Simulation summary

orthorhombic Al$_{6}$Re in Cmcm, #63, Al randomly substituted for Re, 43% of Re sites, equivalent to 6.1 per 100 total lattice sites by DFT (PBEsol) (remark: the perfect host distorts too) -> typical d$_{NN}$(Re–Re) 4.56 Å, typical d$_{NN}$(Re→Al) 2.55 Å, typical d$_{NN}$(Al–Al) 2.67 Å